Crystal; Symmetry; Case; Functional; Result
α-cristobalite-like CO2; P41212; (100) surface, 8.2 Å film; HSE06@PBE; theoretical band gap 7.3 eV
Zr2CN; Pmmm; S substituting for N, under +3% of biaxial strain in the (100) plane ({110} on the underlying cubic axes), 1 in 8; SevenNet-l3i5 (machine-learned potential); substitution energy 0.9 eV